Compound	Symmetry	System	Functional	Mean density of states in a window of roughly ±0.4 eV centred on EF [states/eV per atom]
V₃Pd₅	Cmmm	titanium incorporated on the vanadium sublattice (next to 8 Pd and 4 V), 1 of 12 replaced	LDA (VWN)	1.169
Pd₄S (tetrapalladium sulfide)	P4̄2₁c	-	r2SCAN	0.595